DFT results

Compound, Symmetry, System, Method, Remark, γ_surf [J/m²]
(101)-oriented RbSrCl2Br surface, P4/mbm, 9.4 Å film, PET-MAD-S 1.6 (machine-learned potential), -, 0.29
MgCd2Zn2S5, Cm, "(010) surface, 5.9 Å film", r2SCAN, -, 0.55
(100)-oriented YTi2Al4 surface, I4/mmm, 10.3 Å film, HISS, doubtful: it includes the strain energy of another functional's geometry, 1.93
(010)-oriented Y4AlCl5 surface, C2/m, 7.5 Å film, HSE06, doubtful: it includes the strain energy of another functional's geometry, 0.63